At the DFT (PBEsol) level, MgO₂Zn in P4̄m2, No. 115 shows a formation energy from the elements of -2.05 eV per atom.
At the DFT (PBEsol) level, BiLi₂PbSb in P4mm, No. 99 shows a crystal density of 6.599 g/cm^3, a mean nearest-neighbor separation of 2.906 Å, a lattice parameter a of 4.075 Å, a c-axis length of 8.362 Å and a mean Sb-site bond distance (CN = 4) of 2.836 Å.
At the DFT (PBE) level, Cr₇W₆ in R3̄m, No. 166 (-0.75% biaxial strain parallel to (0001)) shows a volume per atom of 13.6 Å³ per atom.
According to SevenNet-0 (machine-learned potential), Sn4Ge2SeTe5 in P3m1 (-3% biaxial strain in the (0001) plane) has a volume per atom of 30.0 Å³ per atom.